Relaxed structures from a DFT study of MeOH adsorbed on bare tetragonal SrTiO3(001), TiO2-ended

They can include metastable forms and reference structures, such as a clean host or a free molecule. Learned potentials proposed many of the starting structures, and made any amorphous part.

A slab (CH4O65Sr16Ti24), relaxed in r2SCAN+rVV10 with the first 40 atoms held:
110
Lattice="11.0046 0 0 0 11.0046 0 0 0 25" pbc="T T F"
O 1.368 1.44 5.019
O 4.113 1.425 5.011
O 6.871 1.44 5.019
O 9.615 1.425 5.011
O 1.376 4.192 5.007
O 4.133 4.176 5
O 6.878 4.192 5.007
O 9.636 4.176 5
O 1.368 6.943 5.019
O 4.113 6.928 5.011
O 6.871 6.943 5.019
O 9.615 6.928 5.011
O 1.376 9.694 5.007
O 4.133 9.679 5
O 6.878 9.694 5.007
O 9.636 9.679 5
Ti 2.747 2.672 5.094
Ti 8.249 2.672 5.094
Ti 5.495 5.42 5.092
Ti 10.997 5.42 5.092
Ti 2.747 8.175 5.094
Ti 8.249 8.175 5.094
Ti 5.495 10.922 5.092
Ti 10.997 10.922 5.092
Sr -0.001 2.709 6.84
Sr 5.502 2.709 6.84
Sr 2.739 5.46 6.839
Sr 8.241 5.46 6.839
Sr -0.001 8.211 6.84
Sr 5.502 8.211 6.84
Sr 2.739 10.963 6.839
Sr 8.241 10.963 6.839
O 5.492 0.015 6.94
O 10.994 0.015 6.94
O 2.755 2.787 6.94
O 8.258 2.787 6.94
O 5.492 5.518 6.94
O 10.994 5.518 6.94
O 2.755 8.29 6.94
O 8.258 8.29 6.94
O 1.501 1.292 8.865
O 6.998 1.287 8.877
O 4.249 1.531 8.896
O 9.751 1.534 8.884
Ti 2.744 2.674 8.889
Ti 8.247 2.666 8.892
O 1.254 4.043 8.901
O 6.755 4.037 8.9
O 4.003 4.282 8.902
O 9.506 4.28 8.921
Ti 5.48 5.425 8.891
Ti 10.973 5.43 8.891
O 1.499 6.791 8.878
O 6.994 6.786 8.889
O 4.246 7.033 8.895
O 9.754 7.028 8.886
Ti 2.742 8.173 8.892
Ti 8.248 8.173 8.933
O 1.257 9.545 8.9
O 6.755 9.543 8.902
O 4.005 9.785 8.913
O 9.512 9.787 8.92
Ti 5.479 10.926 8.89
Ti 10.982 10.928 8.89
O 0.042 0.064 10.838
O 2.753 2.754 10.849
O 5.523 0.026 10.853
Sr 5.478 2.731 10.938
O 8.25 2.735 10.853
Sr 10.975 2.739 10.937
O 0.019 5.536 10.85
Sr 2.713 5.483 10.937
O 5.499 5.507 10.85
Sr 5.48 8.231 10.945
O 8.267 8.243 10.855
O 2.753 8.253 10.853
Sr 2.72 10.984 10.938
Sr 8.219 5.486 10.955
Sr 10.957 8.235 10.959
Sr 8.223 10.957 10.962
Ti 5.415 0.005 12.692
Ti 10.941 0.005 12.678
Ti 2.669 2.747 12.693
Ti 8.177 2.735 12.695
Ti 5.409 5.479 12.692
Ti 10.93 5.491 12.692
Ti 2.675 8.244 12.694
O 9.715 9.652 12.716
O 1.428 1.394 12.802
O 4.168 1.368 12.784
O 6.925 1.372 12.816
O 9.674 1.375 12.808
O 1.431 4.138 12.78
O 4.179 4.113 12.783
O 6.929 4.125 12.781
O 9.683 4.123 12.76
O 1.421 6.893 12.809
O 4.168 6.863 12.79
O 6.906 6.873 12.763
O 9.688 6.866 12.812
Ti 8.128 8.221 12.784
O 1.438 9.642 12.792
O 4.189 9.624 12.777
O 6.928 9.623 12.792
H 9.566 8.22 14.773
O 8.613 8.352 14.883
H 8.668 10.441 14.93
C 8.372 9.602 15.562
H 7.302 9.645 15.746
H 8.911 9.608 16.51

A slab (CH4O65Sr16Ti24), relaxed in r2SCAN+rVV10 with the first 40 atoms held:
110
Lattice="11.0046 0 0 0 11.0046 0 0 0 25" pbc="T T F"
O 1.368 1.44 5.019
O 4.113 1.425 5.011
O 6.871 1.44 5.019
O 9.615 1.425 5.011
O 1.376 4.192 5.007
O 4.133 4.176 5
O 6.878 4.192 5.007
O 9.636 4.176 5
O 1.368 6.943 5.019
O 4.113 6.928 5.011
O 6.871 6.943 5.019
O 9.615 6.928 5.011
O 1.376 9.694 5.007
O 4.133 9.679 5
O 6.878 9.694 5.007
O 9.636 9.679 5
Ti 2.747 2.672 5.094
Ti 8.249 2.672 5.094
Ti 5.495 5.42 5.092
Ti 10.997 5.42 5.092
Ti 2.747 8.175 5.094
Ti 8.249 8.175 5.094
Ti 5.495 10.922 5.092
Ti 10.997 10.922 5.092
Sr -0.001 2.709 6.84
Sr 5.502 2.709 6.84
Sr 2.739 5.46 6.839
Sr 8.241 5.46 6.839
Sr -0.001 8.211 6.84
Sr 5.502 8.211 6.84
Sr 2.739 10.963 6.839
Sr 8.241 10.963 6.839
O 5.492 0.015 6.94
O 10.994 0.015 6.94
O 2.755 2.787 6.94
O 8.258 2.787 6.94
O 5.492 5.518 6.94
O 10.994 5.518 6.94
O 2.755 8.29 6.94
O 8.258 8.29 6.94
O 1.496 1.287 8.877
O 7.003 1.292 8.865
O 4.248 1.534 8.884
O 9.751 1.531 8.896
Ti 2.745 2.666 8.892
Ti 8.246 2.674 8.889
O 1.253 4.038 8.9
O 6.756 4.043 8.9
O 4.004 4.28 8.92
O 9.505 4.282 8.902
Ti 5.471 5.43 8.891
Ti 10.982 5.425 8.89
O 1.492 6.786 8.889
O 7.001 6.791 8.877
O 4.252 7.028 8.886
O 9.748 7.033 8.895
Ti 2.745 8.172 8.932
Ti 8.245 8.173 8.892
O 1.253 9.543 8.902
O 6.759 9.545 8.9
O 4.01 9.787 8.92
O 9.508 9.784 8.913
Ti 5.479 10.928 8.89
Ti 10.982 10.926 8.89
O 5.544 0.064 10.837
O 8.255 2.754 10.849
O 5.522 5.535 10.85
O 0.02 0.025 10.853
O 2.748 2.735 10.853
Sr 5.473 2.739 10.937
Sr 10.98 2.731 10.938
Sr 8.216 5.483 10.937
O 11.001 5.507 10.85
O 2.764 8.244 10.855
Sr 10.982 8.231 10.945
O 8.255 8.253 10.853
Sr 8.222 10.984 10.938
Sr 2.716 5.486 10.955
Sr 5.455 8.235 10.958
Sr 2.721 10.958 10.961
Ti 5.439 0.005 12.678
Ti 10.917 0.005 12.692
Ti 2.675 2.736 12.695
Ti 8.171 2.747 12.693
Ti 5.428 5.491 12.692
Ti 10.912 5.478 12.692
Ti 8.177 8.244 12.695
O 4.213 9.652 12.716
O 1.423 1.373 12.815
O 4.171 1.375 12.808
O 6.931 1.394 12.802
O 9.671 1.368 12.784
O 1.427 4.126 12.781
O 4.181 4.123 12.76
O 6.934 4.138 12.78
O 9.681 4.113 12.783
O 1.403 6.873 12.763
O 4.186 6.866 12.811
O 6.924 6.893 12.809
O 9.67 6.863 12.79
Ti 2.625 8.222 12.784
O 1.426 9.623 12.793
O 6.941 9.642 12.792
O 9.691 9.624 12.777
H 4.071 8.217 14.761
O 3.119 8.348 14.882
H 3.164 10.436 14.928
C 2.883 9.596 15.565
H 1.817 9.634 15.768
H 3.438 9.605 16.503

A slab (CH4O65Sr16Ti24), relaxed in r2SCAN+rVV10 with the first 40 atoms held:
110
Lattice="11.0046 0 0 0 11.0046 0 0 0 25" pbc="T T F"
O 1.368 1.44 5.019
O 4.113 1.425 5.011
O 6.871 1.44 5.019
O 9.615 1.425 5.011
O 1.376 4.192 5.007
O 4.133 4.176 5
O 6.878 4.192 5.007
O 9.636 4.176 5
O 1.368 6.943 5.019
O 4.113 6.928 5.011
O 6.871 6.943 5.019
O 9.615 6.928 5.011
O 1.376 9.694 5.007
O 4.133 9.679 5
O 6.878 9.694 5.007
O 9.636 9.679 5
Ti 2.747 2.672 5.094
Ti 8.249 2.672 5.094
Ti 5.495 5.42 5.092
Ti 10.997 5.42 5.092
Ti 2.747 8.175 5.094
Ti 8.249 8.175 5.094
Ti 5.495 10.922 5.092
Ti 10.997 10.922 5.092
Sr -0.001 2.709 6.84
Sr 5.502 2.709 6.84
Sr 2.739 5.46 6.839
Sr 8.241 5.46 6.839
Sr -0.001 8.211 6.84
Sr 5.502 8.211 6.84
Sr 2.739 10.963 6.839
Sr 8.241 10.963 6.839
O 5.492 0.015 6.94
O 10.994 0.015 6.94
O 2.755 2.787 6.94
O 8.258 2.787 6.94
O 5.492 5.518 6.94
O 10.994 5.518 6.94
O 2.755 8.29 6.94
O 8.258 8.29 6.94
O 1.5 1.289 8.88
O 6.997 1.29 8.887
O 4.251 1.533 8.888
O 9.748 1.533 8.898
Ti 2.746 2.669 8.889
Ti 8.249 2.671 8.892
O 1.253 4.04 8.904
O 6.755 4.044 8.893
O 4.003 4.283 8.907
O 9.504 4.284 8.905
Ti 5.474 5.428 8.888
Ti 10.98 5.421 8.893
O 1.497 6.787 8.88
O 6.999 6.793 8.885
O 4.252 7.032 8.878
O 9.749 7.034 8.889
Ti 2.74 8.176 8.888
Ti 8.252 8.175 8.89
O 1.258 9.535 8.904
O 6.755 9.544 8.902
O 4.003 9.785 8.911
O 9.504 9.782 8.92
Ti 5.473 10.926 8.893
Ti 10.982 10.929 8.935
O 2.764 2.752 10.848
O 8.248 2.769 10.846
O 5.512 5.525 10.85
O 2.782 8.227 10.84
O 0.028 0.026 10.858
O 5.51 0.019 10.853
Sr 5.481 2.731 10.937
O 0.003 5.534 10.85
Sr 2.716 5.486 10.933
Sr 8.222 5.476 10.936
Sr 5.47 8.237 10.935
O 8.258 8.248 10.856
Sr 8.22 10.982 10.944
Sr 10.984 2.71 10.967
Sr 10.978 8.244 10.951
Sr 2.696 10.988 10.968
O 9.658 1.362 12.744
Ti 8.168 2.749 12.69
Ti 2.695 2.771 12.689
Ti 5.424 5.5 12.691
Ti 10.927 5.495 12.692
Ti 2.675 8.239 12.681
Ti 8.157 8.223 12.696
O 1.436 9.615 12.719
Ti 5.424 10.999 12.695
O 1.452 1.423 12.839
O 4.18 1.369 12.799
O 6.924 1.384 12.786
O 4.192 4.12 12.781
O 6.934 4.134 12.782
O 9.692 4.116 12.78
O 1.439 4.152 12.77
O 1.416 6.889 12.796
O 4.171 6.863 12.793
O 6.913 6.877 12.794
O 9.665 6.869 12.802
O 4.179 9.624 12.792
O 6.933 9.626 12.783
O 9.676 9.612 12.798
Ti 10.87 10.972 12.788
H 1.049 0.84 14.624
O 0.363 0.184 14.864
H 1.953 9.924 15.318
H 0.321 9.243 15.486
C 0.933 10.128 15.645
H 0.92 10.412 16.698

A slab (CH4O65Sr16Ti24), relaxed in r2SCAN+rVV10 with the first 40 atoms held:
110
Lattice="11.0046 0 0 0 11.0046 0 0 0 25" pbc="T T F"
O 1.368 1.44 5.019
O 4.113 1.425 5.011
O 6.871 1.44 5.019
O 9.615 1.425 5.011
O 1.376 4.192 5.007
O 4.133 4.176 5
O 6.878 4.192 5.007
O 9.636 4.176 5
O 1.368 6.943 5.019
O 4.113 6.928 5.011
O 6.871 6.943 5.019
O 9.615 6.928 5.011
O 1.376 9.694 5.007
O 4.133 9.679 5
O 6.878 9.694 5.007
O 9.636 9.679 5
Ti 2.747 2.672 5.094
Ti 8.249 2.672 5.094
Ti 5.495 5.42 5.092
Ti 10.997 5.42 5.092
Ti 2.747 8.175 5.094
Ti 8.249 8.175 5.094
Ti 5.495 10.922 5.092
Ti 10.997 10.922 5.092
Sr -0.001 2.709 6.84
Sr 5.502 2.709 6.84
Sr 2.739 5.46 6.839
Sr 8.241 5.46 6.839
Sr -0.001 8.211 6.84
Sr 5.502 8.211 6.84
Sr 2.739 10.963 6.839
Sr 8.241 10.963 6.839
O 5.492 0.015 6.94
O 10.994 0.015 6.94
O 2.755 2.787 6.94
O 8.258 2.787 6.94
O 5.492 5.518 6.94
O 10.994 5.518 6.94
O 2.755 8.29 6.94
O 8.258 8.29 6.94
O 1.498 1.29 8.888
O 7.005 1.291 8.893
O 4.248 1.532 8.895
O 9.756 1.535 8.886
Ti 2.749 2.67 8.89
Ti 8.252 2.67 8.891
O 1.253 4.041 8.905
O 6.753 4.039 8.896
O 4 4.284 8.9
O 9.507 4.289 8.894
Ti 5.478 5.418 8.892
Ti 10.979 5.428 8.889
O 1.495 6.791 8.873
O 6.998 6.788 8.89
O 4.247 7.032 8.898
O 9.749 7.037 8.892
Ti 2.748 8.175 8.89
Ti 8.242 8.177 8.891
O 1.251 9.544 8.901
O 6.758 9.536 8.893
O 3.998 9.78 8.916
O 9.505 9.787 8.911
Ti 5.479 10.926 8.933
Ti 10.976 10.927 8.892
O 8.291 2.787 10.838
O 0.01 5.53 10.85
O 2.737 8.238 10.85
O 0.01 0.025 10.854
O 5.523 0.008 10.855
Sr 10.983 2.732 10.94
O 2.767 2.757 10.853
Sr 2.72 5.479 10.934
O 5.507 5.507 10.853
Sr 8.22 5.482 10.939
Sr 5.476 8.24 10.95
Sr 10.973 8.239 10.939
O 8.261 8.261 10.851
Sr 2.721 10.979 10.947
Sr 5.484 2.706 10.961
Sr 8.2 10.98 10.964
O 6.949 1.411 12.733
Ti 2.666 2.755 12.693
Ti 8.192 2.752 12.681
Ti 5.426 5.49 12.693
Ti 10.924 5.501 12.692
Ti 2.659 8.227 12.692
Ti 8.178 8.236 12.694
O 4.171 9.607 12.746
Ti 10.93 10.998 12.695
O 1.424 1.388 12.793
O 4.162 1.353 12.8
O 9.677 1.371 12.807
O 1.436 4.136 12.775
O 4.192 4.107 12.802
O 6.941 4.14 12.797
O 9.701 4.128 12.784
O 1.411 6.881 12.801
O 4.161 6.861 12.785
O 6.915 6.887 12.778
O 9.667 6.871 12.79
O 1.434 9.631 12.784
O 6.955 9.63 12.807
O 9.692 9.627 12.788
Ti 5.376 10.973 12.783
H 6.814 10.951 14.768
O 5.86 0.072 14.885
H 5.916 2.158 14.967
C 5.614 1.309 15.582
H 4.543 1.35 15.757
H 6.144 1.299 16.534
